Task: estimate the r2SCAN+D3(BJ)-ATM result for the (11-20) surface of ferroelectric LiTaO3 (R3c) (10.4 Å film).
Answer: E_vac − E_CBM 3.23 eV

Q: What does HSE06+D3(BJ) give for delafossite copper indium oxide(11-20) (#166) (10.1 Å thick layer)?
A: The computed band gap E_g is 1.38 eV.

Q: What does r2SCAN+rVV10 give for a neutral S vacancy (V_S) (site 3 of 4) in MoSTe (#156) (supercell size: 36 atoms)?
A: The total spin moment per cell is 2.029 Bohr magnetons and the largest local magnetic moment (spin contribution) is 0.464 Bohr magnetons.

Q: What does DFT-PBE give for O-site N (N_O) in rutile germanium oxide (1 of 16 replaced)?
A: The substitution energy is 4.26 eV.

Q: What does DFT-PBEsol give for Ti-site Pb (Pb_Ti) in lithium orthotitanate (#63) (1 of 4 replaced)?
A: The a is 8.004 Å, the b is 7.364 Å, the c-axis length is 6.201 Å, the ⟨d⟩ from the doped site to its 4 NNs is 2.064 Å and the ΔV_atom/V_atom is 2.795 %.

Task: estimate the LAK result for a (100) thin film of ordered Mg0.8Zn0.2O (parent-cubic {211} orientation, thickness of about 9 Å, with replacement of the outermost magnesium by tin).
Answer: E_vac − E_CBM 4.34 eV

Task: estimate the DFT-PBEsol result for ordered Si0.5Ge0.25Sn0.25 (#115).
Answer: a 4.077 Å and c-axis length 5.796 Å

Task: estimate the DFT-PBEsol result for P-site Ge (Ge_P) in zinc-blende boron monophosphide (#216) (1 of 27 replaced) (remark: doubtful).
Answer: total spin moment per cell 0.000 Bohr magnetons and largest local magnetic moment (spin contribution) 0.000 Bohr magnetons

Task: estimate the DFT-r2SCAN result for Sc2AlGaO6 (R3).
Answer: electron effective mass m* 2.52 m0

Q: What does HSE06@PBE give for ZnSn2O5(001) (#63) (15.6 Å thick layer)?
A: The computed band gap E_g is 2.21 eV.

Q: What does DFT-PBE give for a 2D sheet of NbSSe (#160) (1-layer) (remark: doubtful)?
A: The vacuum work function is 5.60 eV.

Q: What does DFT-PBE give for Mg2SnSiN4(100) (#82) (9.5 Å thick layer)?
A: The surface energy γ is 2.76 J/m².